First-principles data

the reaction Mo(CH2CHCH2)Cp(CO)2* → MoCp(CO)2* + CH2CHCH2* on Mo(110) precovered with 1.7 CH2CHCH2 per nm² (1.75 nm² cell) was studied in rev-vdW-DF2 (remark: this method missed its lab check on clean surfaces' barriers; an adsorbed state may be short-lived), where its E_a from the adsorbed reactant equals 0.22 eV.
Tetrakis(tert-butoxo)hafnium adsorbed on a full inhibitor layer of acetic acid (bound by AcOH + NH2* → C2H3O2* + NH3; 4.3 per nm²), less one molecule per cell, on a-Si3N4 with an areal density of 4.3 per nm² for NH2 and 4.3 per nm² for NH (1.16 nm² cell, gas at 10 Pa) was studied in transition-state theory on ωB97M-V//r²SCAN+rVV10 (remark: not checked against measurements; crowded by its periodic images; one patch of a glass that a learned potential made; the slab has a lower form; with estimated vibrations), where its log10 of the equilibrium fractional coverage by the intact molecule at 250 °C, ignoring reactions equals -7.0.
Within transition-state theory on optB88-vdW//r²SCAN+rVV10, the reaction MoOF4 → MoOF3* + F* at a full inhibitor layer of (dimethylamino)trimethylsilane (bound by SiMe3(NMe2) + H* → SiC3H9* + C2H7N; 2.7 per nm²) on OH-terminated amorphous Al2O3 (7.2 OH nm⁻²) (1.11 nm² cell, gas at 10 Pa) (remark: not checked against measurements; from a constrained structure, not a true saddle; one patch of a glass that a learned potential made; the product can fall back, so it assumes a further step that takes 1 s; the slab has a lower form; with estimated vibrations) is found to have a log10(r_net / s⁻¹) per site at 250 °C, competing reactions neglected of -12.3, a log10(r_net / s⁻¹) per site at 400 °C, competing reactions neglected of -12.7 and a log10(r_net / s⁻¹) per site at 550 °C, competing reactions neglected of -12.9.
Mo2As3 in C2/m, no. 12 (r2SCAN structure, axes b < c < a) was studied in r²SCAN + SOC + Boltzmann transport with a constant relaxation time (remark: the same calculation in r2SCAN missed its lab check on Hall coefficients for a constant mean free path; a component's sign depends on the scattering that is assumed; so anisotropic that a polycrystal's value can lie far from the mean), where its ordinary Hall coefficient R_0 in the weak-field limit at 295 K, averaged over directions (negative for electron-like carriers) equals 7.27 ×10⁻¹⁰ m³/C.